First-principles data

Q: What does HSE06 on r2SCAN geometries give for an O atom (bonded to 1 Ga and 3 Zn at 1.86 to 2.09 Å) in amorphous In-Ga-Zn-O (In:Ga:Zn = 1:3:6) (melt-quench model no. 8, without defects) (remark: such values missed their lab check; a learned potential made the glass)?
A: The ¹⁷O C_Q is -3.12 MHz.

Task: estimate the DFT-r2SCAN result for an O atom (bonded to 2 Ga and 1 Zn at 1.82 to 1.94 Å) (the lower in coupling of 2 such) in amorphous Ga-Zn-O with Ga:Zn = 1:1 (melt-quench model no. 7, without defects) (remark: such values missed their lab check; a learned potential made the glass).
Answer: ¹⁷O C_Q 4.07 MHz and quadrupole asymmetry parameter η 0.49

Task: estimate the HSE06 on r2SCAN geometries result for an O atom (bonded to 1 In and 2 Ga at 1.89 to 2.10 Å) in amorphous In-Ga oxide (In:Ga = 1:5) (defect-free, quenched sample 4) (remark: such values missed their lab check; a learned potential made the glass).
Answer: ¹⁷O C_Q 6.39 MHz

Q: What does HSE06 on r2SCAN geometries give for an O atom (bonded to 2 In and 1 Ga; 3.57 Å from the defect) at interstitial H (charge -1; as H on metal; nearest metals Ga at 1.7 Å, In at 2.1 Å, In at 2.1 Å, In at 2.9 Å and Ga at 3.2 Å) in amorphous In-Ga-Zn-O (In:Ga:Zn = 3:2:1) (remark: such values missed their lab check; a learned potential made the glass; usually not the lowest form at this charge)?
A: The ¹⁷O C_Q is 5.41 MHz.

Q: What does LAK on r2SCAN geometries give for an O atom (bonded to 4 Zn; 3.51 Å from the defect) at an O vacancy holding one H (charge -1; as H on metal; the missing O was bonded to 1 In and 3 Zn; nearest metals In at 1.5 Å, Zn at 1.8 Å, Zn at 1.9 Å, Zn at 2.2 Å and In at 3.3 Å) in amorphous In-Zn-O with In:Zn = 1:3 (remark: such values missed their lab check; a learned potential made the glass; it may ionize in a larger cell; metals trap two of the electrons, and in HSE06 such forms are almost never as stable as charge +1)?
A: The ¹⁷O C_Q is 1.20 MHz.

Q: What does LAK on r2SCAN geometries give for an O atom (bonded to 3 Ga; 3.12 Å from the defect) at an O vacancy with one H 2.4 Å away (charge -1; as H on metal; the missing O was bonded to 3 Ga; the metals nearest to the vacant site are Ga at 1.4 Å, Zn at 2.0 Å, Ga at 2.3 Å, Zn at 3.0 Å and Ga at 3.2 Å) in amorphous In-Ga-Zn oxide (In:Ga:Zn = 1:2:1) (remark: such values missed their lab check; a learned potential made the glass; metals trap two of the electrons, and in HSE06 such forms are almost never as stable as charge +1)?
A: The ¹⁷O C_Q is 5.01 MHz.

Task: estimate the LAK on r2SCAN geometries result for an O atom (bonded to 4 In; 3.92 Å from the defect) at interstitial H (charge +1; as a hydroxyl; nearest metals In at 2.5 Å, In at 2.6 Å, In at 2.8 Å, Ga at 2.8 Å and In at 3.1 Å) in amorphous In-Ga-O with In:Ga = 2:1 (remark: such values missed their lab check; a learned potential made the glass).
Answer: ¹⁷O C_Q 2.18 MHz

Q: What does DFT-r2SCAN give for an O atom (bonded to 3 Ga; 2.92 Å from the defect) at an O vacancy holding two H (charge 0; as two H on metals; the missing O was bonded to 1 In, 1 Ga and 1 Zn; nearest metals Ga at 1.7 Å, Zn at 2.1 Å, In at 2.3 Å, Ga at 3.3 Å and Ga at 3.7 Å) in amorphous In-Ga-Zn-O (In:Ga:Zn = 1:4:1) (remark: such values missed their lab check; a learned potential made the glass)?
A: The ¹⁷O C_Q is 5.77 MHz and the quadrupole asymmetry parameter η is 0.09.

Q: What does DFT-r2SCAN give for an O atom (bonded to 2 In and 1 Ga; 3.37 Å from the defect) at interstitial H (charge -1; as H on metal; nearest metals In at 1.8 Å, In at 2.0 Å, Ga at 2.9 Å, In at 3.1 Å and In at 3.3 Å) in amorphous In-Ga-O with In:Ga = 3:1 (remark: such values missed their lab check; a learned potential made the glass; usually not the lowest form at this charge)?
A: The ¹⁷O C_Q is 5.77 MHz and the quadrupole asymmetry parameter η is 0.50.

Task: estimate the LAK on r2SCAN geometries result for an O atom (bonded to 4 In; 2.49 Å from the defect) at an O vacancy holding two H (charge 0; as two H on metals; the missing O was bonded to 4 In; nearest metals In at 2.0 Å, In at 2.2 Å, In at 2.3 Å, In at 2.4 Å and In at 3.3 Å) in amorphous In2O3 (remark: such values missed their lab check; a learned potential made the glass).
Answer: ¹⁷O C_Q 1.63 MHz

Task: estimate the LAK on r2SCAN geometries result for an O atom (bonded to 1 In and 3 Ga; 2.62 Å from the defect) at an O vacancy holding two H (charge 0; as two H on metals; the missing O was bonded to 3 Ga; nearest metals Ga at 1.9 Å, Ga at 2.3 Å, Ga at 2.4 Å, Ga at 2.9 Å and Ga at 3.0 Å) in amorphous In-Ga-O with In:Ga = 1:2 (remark: such values missed their lab check; a learned potential made the glass).
Answer: ¹⁷O C_Q 3.07 MHz

Task: estimate the LAK on r2SCAN geometries result for an O atom (bonded to 1 Ga and 2 Zn; 3.30 Å from the defect) at interstitial H (charge +1; as a hydroxyl; nearest metals Zn at 2.4 Å, Zn at 2.5 Å, Zn at 2.6 Å, Zn at 2.6 Å and Ga at 2.8 Å) in amorphous Ga-Zn-O with Ga:Zn = 1:5 (remark: such values missed their lab check; a learned potential made the glass).
Answer: ¹⁷O C_Q 3.00 MHz

Q: What does DFT-r2SCAN give for an O atom (bonded to 2 In and 2 Zn; 2.48 Å from the defect) at an O vacancy holding two H (charge 0; as two H on metals; the missing O was bonded to 1 In and 3 Zn; nearest metals Zn at 1.8 Å, In at 1.9 Å, Zn at 2.0 Å, Zn at 3.2 Å and Zn at 3.2 Å) in a-InGaZnO4 at a low density of 4.75 g/cm³ (remark: such values missed their lab check; a learned potential made the glass; includes a lasting rearrangement of the glass)?
A: The ¹⁷O C_Q is -2.23 MHz and the quadrupole asymmetry parameter η is 0.30.

Q: What does LAK on r2SCAN geometries give for an O atom (bonded to 4 Zn; 2.79 Å from the defect) at an O vacancy holding one H (charge -1; as H on metal; the missing O was bonded to 4 Zn; nearest metals Zn at 1.9 Å, Zn at 1.9 Å, Zn at 2.0 Å, Zn at 2.5 Å and In at 3.0 Å) in amorphous In-Zn-O with In:Zn = 1:5 (remark: such values missed their lab check; a learned potential made the glass; it may ionize in a larger cell; metals trap two of the electrons, and in HSE06 such forms are almost never as stable as charge +1)?
A: The ¹⁷O C_Q is 3.54 MHz.

Task: estimate the DFT-r2SCAN result for an O atom (neighbours Ga at 1.88 Å (which has 4 O), Zn at 1.99 Å (4 O), Zn at 2.01 Å (4 O), Zn at 2.02 Å (4 O); 2.99 Å from the defect) at an O vacancy holding one H (charge +1; as H on metal; the missing O was bonded to 2 Ga and 1 Zn; nearest metals Ga at 1.8 Å, Zn at 2.2 Å, Ga at 2.9 Å, Zn at 3.1 Å and Zn at 3.2 Å) in amorphous In-Ga-Zn oxide (In:Ga:Zn = 1:1:2) (remark: such values missed their lab check; a learned potential made the glass; includes a lasting rearrangement of the glass).
Answer: ¹⁷O C_Q -2.98 MHz and quadrupole asymmetry parameter η 0.45

Task: estimate the LAK on r2SCAN geometries result for an O atom (bonded to 3 Ga; 3.77 Å from the defect) at interstitial H (charge +1; as a hydroxyl; nearest metals Ga at 2.3 Å, Zn at 2.3 Å, Ga at 2.6 Å, Ga at 2.7 Å and Ga at 2.8 Å) in amorphous Ga-Zn-O with Ga:Zn = 5:1 (remark: such values missed their lab check; a learned potential made the glass; includes a lasting rearrangement of the glass).
Answer: ¹⁷O C_Q 5.37 MHz

Task: estimate the LAK on r2SCAN geometries result for an O atom (bonded to 2 In and 2 Zn; 4.00 Å from the defect) at interstitial H (charge -1; as H on metal; nearest metals Zn at 2.0 Å, In at 2.0 Å, Zn at 2.0 Å, Zn at 2.3 Å and Zn at 3.1 Å) in amorphous In-Zn-O with In:Zn = 2:1 (remark: such values missed their lab check; a learned potential made the glass; it may ionize in a larger cell; usually not the lowest form at this charge; the sign means little, as η is near 1).
Answer: ¹⁷O C_Q 1.74 MHz

Q: What does HSE06 on r2SCAN geometries give for an O atom (bonded to 4 In at 2.11 to 2.35 Å) in amorphous In-Zn oxide (In:Zn = 5:1) (defect-free, quenched sample 3) (remark: such values missed their lab check; a learned potential made the glass)?
A: The ¹⁷O C_Q is 2.99 MHz.

Task: estimate the HSE06 on r2SCAN geometries result for an O atom (bonded to 4 In; 3.46 Å from the defect) at interstitial H (charge -1; as a hydroxyl; nearest metals In at 2.4 Å, Ga at 2.5 Å, In at 2.8 Å, In at 2.8 Å and In at 3.2 Å) in amorphous In-Ga-Zn-O (In:Ga:Zn = 2:1:1) (remark: such values missed their lab check; a learned potential made the glass; it may ionize in a larger cell; metals trap two of the electrons, and in HSE06 such forms are almost never as stable as charge +1; includes a lasting rearrangement of the glass).
Answer: ¹⁷O C_Q 2.55 MHz

Q: What does HSE06 on r2SCAN geometries give for an O atom (neighbours Ga at 1.81 Å (which has 4 O), Ga at 1.91 Å (5 O), Zn at 1.93 Å (4 O); 3.1 Å from the defect) at interstitial H (charge -1; as H on metal; nearest metals Ga at 1.6 Å, Zn at 1.8 Å, Zn at 3.0 Å, Ga at 3.4 Å and Ga at 3.4 Å) in amorphous Ga-Zn oxide (Ga:Zn = 2:1) (remark: such values missed their lab check; a learned potential made the glass; usually not the lowest form at this charge)?
A: The ¹⁷O C_Q is 5.72 MHz and the quadrupole asymmetry parameter η is 0.54.

Q: What does DFT-r2SCAN give for an O atom (bonded to 3 In and 1 Zn at 2.06 to 2.37 Å) in amorphous In-Ga-Zn-O (In:Ga:Zn = 3:1:1) (melt-quench model no. 6, without defects) (remark: such values missed their lab check; a learned potential made the glass)?
A: The ¹⁷O C_Q is 2.68 MHz and the quadrupole asymmetry parameter η is 0.33.

Q: What does LAK on r2SCAN geometries give for an O atom (bonded to 1 In and 2 Ga; 3.22 Å from the defect) at interstitial H (charge +1; as a hydroxyl; nearest metals Ga at 2.4 Å, Ga at 2.5 Å, Ga at 2.5 Å, Ga at 2.6 Å and In at 3.2 Å) in amorphous In-Ga-O with In:Ga = 1:1 (remark: such values missed their lab check; a learned potential made the glass)?
A: The ¹⁷O C_Q is 3.25 MHz.

Q: What does LAK on r2SCAN geometries give for an O atom (bonded to 1 In and 2 Zn; 3.02 Å from the defect) at an O vacancy holding one H (charge -1; as H on metal; the missing O was bonded to 1 In, 1 Ga and 2 Zn; nearest metals Zn at 1.8 Å, Zn at 1.9 Å, Ga at 2.1 Å, In at 2.4 Å and In at 3.4 Å) in amorphous In-Ga-Zn-O (In:Ga:Zn = 2:3:1) (remark: such values missed their lab check; a learned potential made the glass; metals trap two of the electrons, and in HSE06 such forms are almost never as stable as charge +1)?
A: The ¹⁷O C_Q is 2.96 MHz.

Q: What does HSE06 on r2SCAN geometries give for an O atom (bonded to 3 In and 1 Zn at 1.99 to 2.37 Å) in amorphous In-Ga-Zn-O (In:Ga:Zn = 2:1:3) (melt-quench model no. 3, without defects) (remark: such values missed their lab check; a learned potential made the glass)?
A: The ¹⁷O C_Q is 2.29 MHz.